DFT results

SrFeSbO5 [Pbam, No. 55] / r2SCAN+U, with HSE06's ε∞ / static relative permittivity: 11